Computed values

Q: What does r2SCAN+SOC give for Pd3Ag5 [Cmmm, #65]?
A: The density of states within about 0.4 eV of the Fermi energy is 0.357 states/eV per atom.